Computed values

Task: estimate the r²SCAN result for monoclinic NaCa₅Nb₆O₁₉ (space group P2₁) (remark: with most of the surface rearranged).
Answer: elongation of the crystal's equilibrium form 1.02, Wulff shape flatness 1.61, fractional area of the dominant set of symmetry-equivalent faces on the Wulff polyhedron 44 %, mean specific surface energy of the Wulff polyhedron 0.97 J m⁻², formation energy at a particle size of 5 nm -2.960 eV/atom and degree of sphericity of the equilibrium crystal habit 0.85

Q: What does r²SCAN give for monoclinic CsSc₂W₆Si₆N₁₈ (space group C2/m)?
A: The elongation of the crystal's equilibrium form is 1.04, the Wulff shape flatness is 18.94 and the degree of sphericity of the equilibrium crystal habit is 0.30.